DFT results

Sr3CoIrO6 (C2/c) | r²SCAN+U | ω_max: 649 1/cm | mean phonon frequency: 286 1/cm | Debye temperature from the mean phonon frequency: 548 K | maximum phonon gap: 24 1/cm | zero-point energy correction: 53.1 meV per atom | constant-volume specific heat (Cv, 298 K): 0.374 kJ/(kg K)